Sr2HfNbO6 (space group P4/mmm)
functional: DFT (PBE)
electronic density of states near the Fermi level (within about 0.4 eV): 0.249 states/eV per atom

CsKPtCl3Br3 (space group R3m, rhombohedral), (11-20) slab, 3.7 Å thick film
functional: HSEsol
ionization potential: 7.42 eV

SnSi4C3Ge2 (space group Cm)
functional: DFT (PBE)
a: 12.98 Å
length of lattice vector b: 3.194 Å
c lattice constant: 9.274 Å
lattice angle β of the conventional cell: 126.0 °

Janus PtSSe (space group P3m1), sheet, 2 layers
functional: rev-vdW-DF2
remark: doubtful
ionization potential: 6.06 eV

tungsten molybdenum telluride WMoTe4 (space group Pmn2_1, orthorhombic), atomically thin sheet, 2L
functional: PBE+D3(BJ)
work function φ: 4.43 eV

Al5PAs4 (space group Imm2, orthorhombic)
functional: HSE06@PBE
calculated electronic band gap: 2.11 eV

Pb3Sn2S2Se3 (space group R-3m, rhombohedral)
functional: DFT (PBE)
formation energy from the elements: -0.50 eV per atom

L12 Fe3Ge, (111) slab, 8.3 Å thick film
functional: DFT (PBE)
work function φ: 4.55 eV